isolated I⁰–Ta⁰ atom pair, lowest-lying state found, central collision (b = 0), energy in the centre-of-mass frame by scalar-relativistic MP2 (remark: not checked against measurements) → classical turning point at 300 eV 1.000 Å, classical turning point at 1000 eV 0.746 Å
isolated S⁰–As⁰ atom pair, lowest-lying state found, central collision (b = 0), energy in the centre-of-mass frame by scalar-relativistic LDA (remark: not checked against measurements) → classical turning point at 1000 eV 0.507 Å, classical turning point at 3000 eV 0.3349 Å
isolated Ge⁰–Rh⁰ atom pair, lowest-lying state found, central collision (b = 0), energy in the centre-of-mass frame by scalar-relativistic MP2 (remark: not checked against measurements; far from CCSD(T), as second order isn't enough) → classical turning point at 1 eV 1.648 Å, classical turning point at 3 eV 1.599 Å, classical turning point at 10 eV 1.485 Å
isolated C⁰–Lu⁰ atom pair, lowest-lying state found, central collision (b = 0), energy in the centre-of-mass frame by scalar-relativistic r2SCAN (remark: not checked against measurements) → classical turning point at 1000 eV 0.4332 Å, classical turning point at 3000 eV 0.2875 Å